underdense amorphous InGaZnO4 of density 5.24 g/cm³, Zn atom (neighbours O at 1.96, 1.97, 1.97 and 2.00 Å; nearest metal Ga at 2.76 Å), defect-free, quenched sample 2
functional: r2SCAN ΔSCF
remark: not checked against measurements; a learned potential made the glass
Zn 2p core-level binding energy shift relative to the Zn average in the defect-free film: 0.11 eV

amorphous InGaZnO_x (In/Ga/Zn molar ratio 1/1/2), Zn atom (neighbours O at 1.98, 1.98 and 2.02 Å; H at 1.61 Å; nearest metal Zn at 2.94 Å; 1.61 Å from the defect) at an O vacancy holding one H (charge -1; as H on metal; the missing O was bonded to 1 In, 1 Ga and 2 Zn; nearest metals Zn at 2.1 Å, In at 2.3 Å, Zn at 2.3 Å, Ga at 2.5 Å and Ga at 3.4 Å)
functional: LAK ΔSCF on r2SCAN geometries
remark: not checked against measurements; a learned potential made the glass; metals trap two of the electrons, and in HSE06 such forms are almost never as stable as charge +1; includes a lasting rearrangement of the glass; without the cell's charged background, about 0.2 eV higher per unit of positive charge
Zn 2p core-level binding energy shift relative to the Zn average in the defect-free film: 0.42 eV

amorphous In-Ga-Zn oxide (In:Ga:Zn = 1:2:1), Zn atom (neighbours O at 1.90, 1.91 and 2.17 Å; H at 1.70 Å; nearest metal In at 3.11 Å; 1.7 Å from the defect) at an O vacancy holding two H (charge +2; as one H on metal and a hydroxyl; the missing O was bonded to 1 In, 2 Ga and 1 Zn; nearest metals Zn at 1.8 Å, In at 2.0 Å, Ga at 2.4 Å, Ga at 2.8 Å and Ga at 3.2 Å)
functional: LAK ΔSCF on r2SCAN geometries
remark: not checked against measurements; a learned potential made the glass; includes a lasting rearrangement of the glass; without the cell's charged background, about 0.2 eV higher per unit of positive charge
Zn 2p core-level binding energy shift relative to the Zn average in the defect-free film: 0.30 eV

amorphous InGaZnO_x (In/Ga/Zn molar ratio 1/3/6), Zn atom (neighbours O at 1.94, 2.00 and 2.03 Å; H at 1.67 Å; nearest metal Zn at 2.75 Å; 1.67 Å from the defect) at an O vacancy holding one H (charge +1; as H on metal; the missing O was bonded to 1 Ga and 3 Zn; nearest metals Zn at 1.8 Å, Zn at 1.9 Å, Zn at 2.3 Å, Ga at 2.8 Å and Zn at 3.3 Å)
functional: HSE06 ΔSCF on r2SCAN geometries
remark: not checked against measurements; a learned potential made the glass; without the cell's charged background, about 0.2 eV higher per unit of positive charge
Zn 2p core-level binding energy shift relative to the Zn average in the defect-free film: 0.50 eV

amorphous InGaZnO_x (In/Ga/Zn molar ratio 4/2/3), Zn atom (neighbours O at 1.85, 1.90 and 1.95 Å; nearest metal Zn at 3.03 Å; 2.69 Å from the defect) at an O vacancy (charge +2; the missing O was bonded to 2 In, 1 Ga and 1 Zn; nearest metals Ga at 2.1 Å, In at 2.4 Å, In at 2.5 Å, Zn at 2.7 Å and In at 3.0 Å)
functional: LAK ΔSCF on r2SCAN geometries
remark: not checked against measurements; a learned potential made the glass; without the cell's charged background, about 0.2 eV higher per unit of positive charge
Zn 2p core-level binding energy shift relative to the Zn average in the defect-free film: 0.48 eV

amorphous InGaZnO_x (In/Ga/Zn molar ratio 1/1/4), Zn atom (neighbours O at 1.87, 1.97 and 1.97 Å; H at 1.68 Å; nearest metal In at 2.66 Å; 1.68 Å from the defect) at interstitial H (charge -1; as H on metal; nearest metals Zn at 1.7 Å, In at 1.8 Å, Zn at 2.6 Å, Ga at 3.2 Å and Zn at 3.2 Å)
functional: LAK ΔSCF on r2SCAN geometries
remark: not checked against measurements; a learned potential made the glass; usually not the lowest form at this charge; without the cell's charged background, about 0.2 eV higher per unit of positive charge
Zn 2p core-level binding energy shift relative to the Zn average in the defect-free film: 0.02 eV

amorphous InGaZnO_x (In/Ga/Zn molar ratio 1/3/2), Zn atom (with a share of the trapped electrons; neighbours O at 1.98, 2.02 and 2.10 Å; nearest metal Ga at 2.47 Å; 1.61 Å from the defect) at an O vacancy holding one H (charge -1; as H on metal; the missing O was bonded to 1 Ga and 3 Zn; nearest metals Ga at 1.6 Å, Zn at 1.6 Å, Ga at 2.0 Å, Ga at 3.2 Å and Ga at 3.3 Å)
functional: LAK ΔSCF on r2SCAN geometries
remark: not checked against measurements; a learned potential made the glass; it may ionize in a larger cell; metals trap two of the electrons, and in HSE06 such forms are almost never as stable as charge +1; without the cell's charged background, about 0.2 eV higher per unit of positive charge
Zn 2p core-level binding energy shift relative to the Zn average in the defect-free film: -0.61 eV

a-Al2O3/a-InGa3Zn2O8 stack, Zn atom (bonded to 1 H at 1.68 Å and 3 O at 1.92 to 2.06 Å; bonded to the added H; 0.3 Å into the amorphous InGa3Zn2O8 from the interface) at an O vacancy with added 2 H (charge +2; 0.9 Å into the amorphous InGa3Zn2O8 from the interface) in a stack
functional: HSE06 ΔSCF
remark: atoms' shifts narrowly missed their lab check; one small model of the interface; includes a wider rearrangement of the stack
Zn 2p binding energy shift relative to the average inside the defect-free amorphous InGa3Zn2O8: 1.43 eV

ZnO, lead on the zinc site (Pb_Zn), charge +2, atom: Zn with 4 O at 1.93 to 2.07 Å, 3.3 Å from the defect
functional: PBEsol ΔSCF on r2SCAN geometries
remark: such values missed their lab check, which had only other elements
Zn 2p binding energy shift with respect to the pristine bulk: 0.90 eV

amorphous GaZnO_x (Ga/Zn = 1/1), Zn atom (neighbours O at 1.88, 1.89 and 1.96 Å; nearest metal Ga at 2.89 Å; 3.06 Å from the defect) at an O vacancy (charge +2; the missing O was bonded to 2 Ga and 2 Zn; nearest metals Ga at 2.5 Å, Zn at 2.6 Å, Zn at 3.0 Å, Ga at 3.1 Å and Zn at 3.1 Å)
functional: r2SCAN ΔSCF
remark: not checked against measurements; a learned potential made the glass; without the cell's charged background, about 0.2 eV higher per unit of positive charge
Zn 2p core-level binding energy shift relative to the Zn average in the defect-free film: 1.19 eV

amorphous Ga-Zn oxide (Ga:Zn = 1:2), Zn atom (with a share of the trapped electrons; neighbours O at 1.97, 2.02 and 2.18 Å; nearest metal Zn at 2.45 Å; 1.6 Å from the defect) at an O vacancy holding one H (charge -1; as H on metal; the missing O was bonded to 1 Ga and 3 Zn; nearest metals Zn at 1.5 Å, Zn at 1.6 Å, Zn at 1.8 Å, Zn at 2.0 Å and Zn at 3.3 Å)
functional: r2SCAN ΔSCF
remark: not checked against measurements; a learned potential made the glass; metals trap two of the electrons, and in HSE06 such forms are almost never as stable as charge +1; without the cell's charged background, about 0.2 eV higher per unit of positive charge
Zn 2p core-level binding energy shift relative to the Zn average in the defect-free film: 0.25 eV

amorphous InGaZnO_x (In/Ga/Zn molar ratio 2/1/2), Zn atom (with a share of the trapped electrons; neighbours O at 1.94, 2.01 and 2.03 Å; nearest metal In at 2.53 Å; 4.33 Å from the defect) at interstitial H (charge -1; as a hydroxyl; nearest metals Zn at 2.6 Å, In at 2.7 Å, In at 2.7 Å, Zn at 2.9 Å and In at 2.9 Å)
functional: HSE06 ΔSCF on r2SCAN geometries
remark: not checked against measurements; a learned potential made the glass; it may ionize in a larger cell; metals trap two of the electrons, and in HSE06 such forms are almost never as stable as charge +1; without the cell's charged background, about 0.2 eV higher per unit of positive charge
Zn 2p core-level binding energy shift relative to the Zn average in the defect-free film: -0.69 eV

amorphous GaZnO_x (Ga/Zn = 1/5), nearest metal to an H on metal at an O vacancy holding one H (charge -1; with two electrons trapped on metals)
functional: LAK ΔSCF on r2SCAN geometries
remark: not checked against measurements; a learned potential made the glass; without the cell's charged background, about 0.2 eV higher per unit of positive charge; some sites may ionize in a larger cell; most sites are probably less stable than at charge +1
Zn 2p ⟨ΔE_b⟩ over 5 Zn sites (zero at the mean Zn binding energy of the film without defects): 0.06 eV
Zn 2p XPS binding-energy shift from the element's average in the defect-free film (lowest of 5 sites occupied by Zn): -0.31 eV
highest zinc 2p binding-energy shift among the 5 sites occupied by zinc, with that element's mean in the defect-free film taken as zero: 0.46 eV

amorphous InZnO_x (In/Zn = 1/1), Zn atom (neighbours O at 1.92, 1.96 and 2.00 Å; H at 1.69 Å; nearest metal Zn at 3.01 Å; 1.69 Å from the defect) at interstitial H (charge -1; as H on metal; nearest metals Zn at 1.7 Å, Zn at 1.8 Å, In at 2.2 Å, Zn at 3.3 Å and Zn at 3.3 Å)
functional: r2SCAN ΔSCF
remark: not checked against measurements; a learned potential made the glass; usually not the lowest form at this charge; includes a lasting rearrangement of the glass; without the cell's charged background, about 0.2 eV higher per unit of positive charge
Zn 2p core-level binding energy shift relative to the Zn average in the defect-free film: 0.13 eV

a-Al2O3/a-In3GaZn2O8 stack, Zn atom (bonded to 3 O at 1.94 to 2.00 Å and 1 In at 2.75 Å; 2.1 Å from the defect's centre; 1.5 Å into the amorphous In3GaZn2O8 from the interface) at an O vacancy with added 2 H (charge +2; 2.0 Å into the amorphous In3GaZn2O8 from the interface) in a stack
functional: HSE06 ΔSCF
remark: atoms' shifts narrowly missed their lab check; one small model of the interface; includes a wider rearrangement of the stack; the passivant doesn't stay bonded at the defect
Zn 2p binding energy shift relative to the average inside the defect-free amorphous In3GaZn2O8: 0.61 eV

amorphous In-Zn oxide (In:Zn = 1:5), nearest metal to an H on metal at interstitial H (charge -1)
functional: HSE06 ΔSCF on r2SCAN geometries
remark: not checked against measurements; a learned potential made the glass; without the cell's charged background, about 0.2 eV higher per unit of positive charge; most sites probably have a lower form
Zn 2p ⟨ΔE_b⟩ over 8 Zn sites (zero at the mean Zn binding energy of the film without defects): 0.14 eV
Zn 2p XPS binding-energy shift from the element's average in the defect-free film (lowest of 8 sites occupied by Zn): -0.40 eV
highest zinc 2p binding-energy shift among the 8 sites occupied by zinc, with that element's mean in the defect-free film taken as zero: 0.64 eV

amorphous InGaZnO_x (In/Ga/Zn molar ratio 2/1/1), Zn atom (neighbours O at 1.92, 1.96, 1.99 and 2.20 Å; H at 1.69 Å; nearest metal Zn at 2.73 Å; 1.69 Å from the defect) at interstitial H (charge -1; as H on metal; nearest metals Zn at 1.7 Å, In at 1.9 Å, In at 2.6 Å, Zn at 2.7 Å and In at 3.0 Å)
functional: HSE06 ΔSCF on r2SCAN geometries
remark: not checked against measurements; a learned potential made the glass; usually not the lowest form at this charge; without the cell's charged background, about 0.2 eV higher per unit of positive charge
Zn 2p core-level binding energy shift relative to the Zn average in the defect-free film: -0.22 eV

amorphous In-Ga-Zn oxide (In:Ga:Zn = 2:1:3), Zn atom (with a share of the trapped electrons; neighbours O at 2.04, 2.04 and 2.07 Å; nearest metal Zn at 2.43 Å; 3.61 Å from the defect) at interstitial H (charge -1; as a hydroxyl; nearest metals Zn at 2.3 Å, Zn at 2.4 Å, Zn at 2.5 Å, In at 2.5 Å and Zn at 2.7 Å)
functional: LAK ΔSCF on r2SCAN geometries
remark: not checked against measurements; a learned potential made the glass; it may ionize in a larger cell; metals trap two of the electrons, and in HSE06 such forms are almost never as stable as charge +1; includes a lasting rearrangement of the glass; without the cell's charged background, about 0.2 eV higher per unit of positive charge
Zn 2p core-level binding energy shift relative to the Zn average in the defect-free film: -0.46 eV

amorphous In-Ga-Zn oxide (In:Ga:Zn = 10:1:1), Zn atom (neighbours O at 1.95, 2.01 and 2.03 Å; H at 1.61 Å; nearest metal Ga at 2.91 Å; 1.61 Å from the defect) at an O vacancy holding two H (charge 0; as two H on metals; the missing O was bonded to 2 In, 1 Ga and 1 Zn; nearest metals Ga at 2.2 Å, Zn at 2.2 Å, In at 2.2 Å, In at 2.3 Å and In at 3.6 Å)
functional: HSE06 ΔSCF on r2SCAN geometries
remark: not checked against measurements; a learned potential made the glass
Zn 2p core-level binding energy shift relative to the Zn average in the defect-free film: 0.24 eV

amorphous InGaZnO_x (In/Ga/Zn molar ratio 5/1/6), Zn atom (neighbours O at 1.94, 1.97, 1.97 and 2.10 Å; nearest metal In at 3.05 Å; 2.45 Å from the defect) at interstitial H (charge +1; as a hydroxyl; nearest metals Zn at 2.3 Å, Zn at 2.5 Å, In at 2.5 Å, In at 2.7 Å and In at 2.9 Å)
functional: r2SCAN ΔSCF
remark: not checked against measurements; a learned potential made the glass; without the cell's charged background, about 0.2 eV higher per unit of positive charge
Zn 2p core-level binding energy shift relative to the Zn average in the defect-free film: 0.60 eV

amorphous InGaZnO_x (In/Ga/Zn molar ratio 5/1/3), metal with a share of the trapped electrons at an O vacancy (charge 0)
functional: HSE06 ΔSCF on r2SCAN geometries
remark: not checked against measurements; a learned potential made the glass; some sites may ionize in a larger cell
Zn 2p ⟨ΔE_b⟩ over 5 Zn sites (zero at the mean Zn binding energy of the film without defects): 0.02 eV
Zn 2p XPS binding-energy shift from the element's average in the defect-free film (lowest of 5 sites occupied by Zn): -0.21 eV
highest zinc 2p binding-energy shift among the 5 sites occupied by zinc, with that element's mean in the defect-free film taken as zero: 0.14 eV
1σ spread of the Zn 2p core-level binding-energy shift over 5 sites where that atom is Zn: 0.14 eV

a-SiO2/a-InGaZnO4 stack, Zn atom (bonded to 5 O at 1.99 to 2.18 Å; 2.0 Å into the amorphous InGaZnO4 from the interface) in a stack
functional: HSE06 ΔSCF
remark: atoms' shifts narrowly missed their lab check; one small model of the interface
E_B − ⟨E_B⟩ for Zn 2p (average taken inside the amorphous InGaZnO4): 0.34 eV

amorphous InZnO_x (In/Zn = 1/2), Zn atom (with a share of the trapped electrons; neighbours O at 1.86, 1.87 and 1.95 Å; nearest metal Zn at 3.09 Å; 2.55 Å from the defect) at an O vacancy (charge 0; the missing O was bonded to 1 In and 3 Zn; nearest metals In at 1.3 Å, Zn at 1.7 Å, Zn at 2.4 Å, Zn at 2.6 Å and Zn at 3.5 Å)
functional: r2SCAN ΔSCF
remark: not checked against measurements; a learned potential made the glass
Zn 2p core-level binding energy shift relative to the Zn average in the defect-free film: 0.23 eV